{"formula": "Pd6SiGe2", "sg": "P-6", "xc": "LDA (VWN)", "remark": "doubtful: it includes the strain energy of another functional's geometry", "formation energy referenced to the P-62m phases of Pd2Si and Pd2Ge [meV/atom]": 5.963}